We ran r2SCAN on MgZn5Te6 (space group Pmm2) (remark: without LO-TO splitting) and found that its top zone-centre optical mode is 270 cm⁻¹.

When CuRh2Zn (space group I-4m2) is calculated with SevenNet-0 (machine-learned potential) (remark: without LO-TO splitting), the top zone-centre optical mode is 226 cm⁻¹.

We ran PBEsol on Ga2CO (space group I-42d) (remark: without LO-TO splitting) and found that its top zone-centre optical mode is 759 cm⁻¹.

When AgLaO2 (space group P6_3/mmc) is calculated with PBEsol (remark: without LO-TO splitting), the top zone-centre optical mode is 440 cm⁻¹.

When TiSnS2Te2 (space group P3m1) is calculated with HSE06+D3(BJ) (remark: without LO-TO splitting), the top zone-centre optical mode is 341 cm⁻¹.

We ran LDA on ScGeSbTe4 (space group R3m) (remark: without LO-TO splitting) and found that its top zone-centre optical mode is 244 cm⁻¹.

We ran LDA on Tl2ICl (space group Amm2) (-0.5% biaxial strain in the (001) plane) (remark: without LO-TO splitting) and found that its top zone-centre optical mode is 110 cm⁻¹.

We ran PBEsol on YNi3Ga2 (space group Cmmm) (remark: without LO-TO splitting) and found that its top zone-centre optical mode is 307 cm⁻¹.